{"formula": "Cd2Hg2Mg3ZnSe8", "sg": "Cm", "xc": "PBE", "hole eff. mass (directional harmonic avg.) [m_e]": 0.229, "alloy formation enthalpy from the Pmm2 parent compounds CdHgZn2Se4 and CdHgMg2Se4 [meV per atom]": 1.304}
{"formula": "monoclinic InGaAl2O6", "sg": "Cm, No. 8", "xc": "PBEsol", "hole eff. mass (directional harmonic avg.) [m_e]": 2.961}
{"formula": "monoclinic Bi4Se3SI4", "sg": "Pm, No. 6", "xc": "PBEsol", "remark": "doubtful", "hole eff. mass (directional harmonic avg.) [m_e]": 1.727}
{"formula": "orthorhombic SiP2", "sg": "Pbam", "case": "sheet, 2 layers", "xc": "LDA", "hole eff. mass (directional harmonic avg.) [m_e]": 1.133}
{"formula": "hexagonal Al2SeS", "sg": "P6_3mc, No. 186", "case": "sheet, 2L", "xc": "LDA", "hole eff. mass (directional harmonic avg.) [m_e]": 3.692}
{"formula": "monoclinic Ge3SnSi2N8", "sg": "Pm, No. 6", "xc": "PBEsol+D3", "remark": "doubtful", "hole eff. mass (directional harmonic avg.) [m_e]": 1.756}
{"formula": "orthorhombic Cu2SO4", "sg": "Fddd, No. 70", "xc": "vdW-DF2", "remark": "doubtful", "hole eff. mass (directional harmonic avg.) [m_e]": 3.613}
{"formula": "Na4O12IBr3", "sg": "R3", "xc": "PBE", "hole eff. mass (directional harmonic avg.) [m_e]": 4.250}
{"formula": "InSc3O6", "sg": "R3", "xc": "PBE", "remark": "doubtful", "hole eff. mass (directional harmonic avg.) [m_e]": 2.191}
{"formula": "orthorhombic Li4Ag4SO3", "sg": "Imm2, No. 44", "xc": "PBEsol", "hole eff. mass (directional harmonic avg.) [m_e]": 1.543}
{"formula": "orthorhombic Al2B4PN5", "sg": "C222, No. 21", "xc": "PBEsol", "hole eff. mass (directional harmonic avg.) [m_e]": 0.651, "alloy formation enthalpy from the I-4m2 parent compounds AlB2N3 and AlB2P3 [meV per atom]": 164.4}
{"formula": "triclinic In2Ga4ScAlO12", "sg": "P1, No. 1", "xc": "PBE", "hole eff. mass (directional harmonic avg.) [m_e]": 0.918}